First-principles data

- (001) orthorhombic Ta3Ir12Ge2 surface (space group Amm2, orthorhombic): r2SCAN γ_surf 1.8 J m-2
- (211) beta′-CuZn surface: r2SCAN work function 4.5 eV